Pb(HF)2(AsF6)2 (space group P-1) by r2SCAN shifted to the HSE06 gap + spin-orbit coupling => onset of direct absorption at 1 per μm 7.09 eV, computed onset above band gap 0.03 eV, onset of direct absorption at 10 per μm 7.09 eV, direct absorption at 589 nm 0.00 per μm, efficiency of an ideal solar cell 0.5 μm thick by direct absorption 0.0 %
C14H6CoKN2O8 (space group I41/a) by r2SCAN+rVV10 shifted to the HSE06 gap => onset of direct absorption at 1 per μm 4.63 eV, computed onset above band gap 0.07 eV, onset of direct absorption at 10 per μm 4.80 eV, direct absorption at 589 nm 0.00 per μm, efficiency of an ideal solar cell 0.5 μm thick by direct absorption 0.0 %
RbNbO<sub>8</sub>P<sub>2</sub> (space group P2<sub>1</sub>/c, No. 14) by r2SCAN shifted to the HSE06 gap => onset of direct absorption at 1 per μm 5.14 eV, computed onset above band gap 0.01 eV, onset of direct absorption at 10 per μm 5.21 eV, direct absorption at 589 nm 0.00 per μm, efficiency of an ideal solar cell 0.5 μm thick by direct absorption 0.0 %
PdLa<sub>2</sub>O<sub>4</sub> (space group P4/ncc, No. 130) by r2SCAN shifted to the HSE06 gap => onset of direct absorption at 1 per μm 3.51 eV, computed onset above band gap 0.25 eV, onset of direct absorption at 10 per μm 3.98 eV, direct absorption at 589 nm 0.00 per μm, efficiency of an ideal solar cell 0.5 μm thick by direct absorption 1.2 %
CaSnCl4 (space group C2/m) by r2SCAN+rVV10 shifted to the HSE06 gap => onset of direct absorption at 1 per μm 3.98 eV, computed onset above band gap 0.16 eV, onset of direct absorption at 10 per μm 4.56 eV, direct absorption at 589 nm 0.00 per μm, efficiency of an ideal solar cell 0.5 μm thick by direct absorption 0.0 %
C11H10N2O5S (space group P-1) by r2SCAN+rVV10 shifted to the HSE06 gap => onset of direct absorption at 1 per μm 5.35 eV, computed onset above band gap 0.05 eV, onset of direct absorption at 10 per μm 5.41 eV, direct absorption at 589 nm 0.00 per μm, efficiency of an ideal solar cell 0.5 μm thick by direct absorption 0.0 %
Li<sub>3</sub>NiB<sub>2</sub>O<sub>6</sub> (space group P-1, No. 2) by r2SCAN+U shifted to the HSE06 gap => onset of direct absorption at 1 per μm 3.04 eV, computed onset above band gap 0.00 eV, onset of direct absorption at 10 per μm 3.07 eV, direct absorption at 589 nm 0.00 per μm, efficiency of an ideal solar cell 0.5 μm thick by direct absorption 4.2 %
Nb<sub>2</sub>SnMg<sub>2</sub>O<sub>8</sub> (space group C2/c, No. 15) by r2SCAN shifted to the HSE06 gap => onset of direct absorption at 1 per μm 3.45 eV, computed onset above band gap 0.04 eV, onset of direct absorption at 10 per μm 3.68 eV, direct absorption at 589 nm 0.00 per μm, efficiency of an ideal solar cell 0.5 μm thick by direct absorption 1.4 %
KCaBiBr6 (space group P-31c) by r2SCAN shifted to the HSE06 gap + spin-orbit coupling => onset of direct absorption at 1 per μm 3.47 eV, computed onset above band gap 0.04 eV, onset of direct absorption at 10 per μm 3.47 eV, direct absorption at 589 nm 0.00 per μm, efficiency of an ideal solar cell 0.5 μm thick by direct absorption 1.4 %
SrTiO3 (space group P4mm) by r2SCAN shifted to the HSE06 gap => onset of direct absorption at 1 per μm 3.84 eV, computed onset above band gap 0.49 eV, onset of direct absorption at 10 per μm 4.16 eV, direct absorption at 589 nm 0.00 per μm, efficiency of an ideal solar cell 0.5 μm thick by direct absorption 0.2 %
TaTlRb<sub>2</sub>Se<sub>4</sub> (space group I-42m, No. 121) by r2SCAN+rVV10 shifted to the HSE06 gap => onset of direct absorption at 1 per μm 3.11 eV, computed onset above band gap 0.20 eV, onset of direct absorption at 10 per μm 3.36 eV, direct absorption at 589 nm 0.00 per μm, efficiency of an ideal solar cell 0.5 μm thick by direct absorption 3.1 %
C<sub>10</sub>H<sub>16</sub>N<sub>6</sub>O<sub>4</sub>S (space group P-1, No. 2) by r2SCAN+rVV10 shifted to the HSE06 gap => onset of direct absorption at 1 per μm 5.04 eV, computed onset above band gap 0.07 eV, onset of direct absorption at 10 per μm 5.15 eV, direct absorption at 589 nm 0.00 per μm, efficiency of an ideal solar cell 0.5 μm thick by direct absorption 0.0 %
Cu<sub>2</sub>Y<sub>4</sub>SrBaO<sub>10</sub> (space group Pmc2<sub>1</sub>, No. 26) by r2SCAN shifted to the HSE06 gap => onset of direct absorption at 1 per μm 3.82 eV, computed onset above band gap 0.00 eV, onset of direct absorption at 10 per μm 3.87 eV, direct absorption at 589 nm 0.00 per μm, efficiency of an ideal solar cell 0.5 μm thick by direct absorption 0.2 %
ScLi<sub>5</sub>Cl<sub>8</sub> (space group Cmmm, No. 65) by r2SCAN shifted to the HSE06 gap => onset of direct absorption at 1 per μm 5.64 eV, computed onset above band gap 0.10 eV, onset of direct absorption at 10 per μm 5.73 eV, direct absorption at 589 nm 0.00 per μm, efficiency of an ideal solar cell 0.5 μm thick by direct absorption 0.0 %
ReK<sub>2</sub>Rb<sub>2</sub>CsO<sub>6</sub> (space group C2/m, No. 12) by r2SCAN shifted to the HSE06 gap => onset of direct absorption at 1 per μm 3.96 eV, computed onset above band gap 0.29 eV, onset of direct absorption at 10 per μm 4.21 eV, direct absorption at 589 nm 0.00 per μm, efficiency of an ideal solar cell 0.5 μm thick by direct absorption 0.1 %
GaInSiF<sub>6</sub> (space group P3m1, No. 156) by r2SCAN shifted to the HSE06 gap => onset of direct absorption at 1 per μm 5.24 eV, computed onset above band gap 0.01 eV, onset of direct absorption at 10 per μm 5.34 eV, direct absorption at 589 nm 0.00 per μm, efficiency of an ideal solar cell 0.5 μm thick by direct absorption 0.0 %